| Formula | Symmetry | Case | Method | Remark | Result |
|---|---|---|---|---|---|
| NbZrGe2Si8 | Amm2 | - | r2SCAN meta-GGA | - | theoretical band gap 0.00 eV |
| InBCO | - | sheet | DFT-LDA | doubtful | ionization potential 7.90 eV |